crystal & symmetry & functional & polycrystalline transverse sound velocity [km/s] & Debye temperature from elastic constants [K] \\
\hline
orthorhombic Pt₄NiRu & Amm2, orthorhombic & SevenNet-0 (machine-learned potential) & 1.754 & 241.6 \\
orthorhombic ordered HfZr₀.₅Ti₁.₅In & Fmmm, orthorhombic & PET-OMat-S (machine-learned potential) & 2.237 & 273.7 \\
triclinic Hg₂AuAg₃O₈ & P1̄, triclinic & MACE-MPA-0 (machine-learned potential) & 1.748 & 244.4 \\
monoclinic ordered Ge₀.₅Sn₀.₅Se₀.₁₂₅S₀.₃₇₅Te₀.₅ & Pm, monoclinic & PET-OMAD-S (machine-learned potential) & 1.865 & 210.7 \\
tetragonal Al₂Ru₄ScLu₅ & I4/mmm, tetragonal & PET-OMAD-S (machine-learned potential) & 2.261 & 282.8 \\
Cs3RbBr4F4 & Amm2 & DFT (PBEsol) & 1.361 & 147.6 \\
monoclinic V₂TiBaO₈ & C2/m, monoclinic & DFT (PBEsol) & 2.763 & 369.5 \\
ZrTa7Co2Ni2 & Cmm2 & EAM (force field) & 1.947 & 259.5 \\
ZnCd3SSe2Te & Amm2 & Stillinger-Weber (force field) & 2.299 & 254.4 \\
orthorhombic Pt₄VTa₃ & Fmm2, orthorhombic & SevenNet-0 (machine-learned potential) & 1.535 & 205.0 \\
tetragonal AlSc₃Ge₂Se₂ & I4/mmm, tetragonal & r2SCAN meta-GGA & 3.232 & 390.0 \\
orthorhombic Mo₅Ti₂Ta₂ & Fmm2, orthorhombic & PET-OMat-S (machine-learned potential) & 2.159 & 285.9 \\